Computed values

Calculations on the (331) surface plane of Mg2NiPt (Fm-3m, #225) with DFT (r2SCAN) yield a work function of 3.97 eV.

With DFT (r2SCAN), we obtain for Ba2O9Sr3 (I4/mmm, #139) an atomic volume of 15.7 A^3/atom.

With DFT (r2SCAN), we obtain for the (110) surface plane of AgIrO3 (F-43m, #216) (slab: large) a H2O adsorption energy (r2SCAN) of -0.99 eV, a NH3 adsorption energy (r2SCAN) of -1.63 eV and a r2SCAN adsorption energy difference (H2O minus NH3) of 0.64 eV.

Calculations on Ba2CaOsO6 (Fm-3m) with DFT-PBEsol yield a formation energy of -2.38 eV per atom.

Calculations on Fe3LaSi2 (P63/mmc, #194) with DFT (r2SCAN) yield a shear modulus G of 69 GPa and an elastic modulus of 171 GPa.

Calculations on BCu4In3S16Si4 (P-4, #81) with DFT (r2SCAN) yield an incompressibility of 50 GPa.

Calculations on the (011) surface plane of dicalcium diarsenate (Ca2As2O7) (P21, #4) with DFT (r2SCAN) yield a surface energy per unit area of 0.75 J m⁻².

Measurements on CdTe (F-43m) find a band gap of 1.56 eV (bulk). With DD-RSH-CAM with spin-orbit coupling, we obtain for cadmium(II) telluride (CdTe) (P6422, #181) a calculated E_gap of 1.02 eV.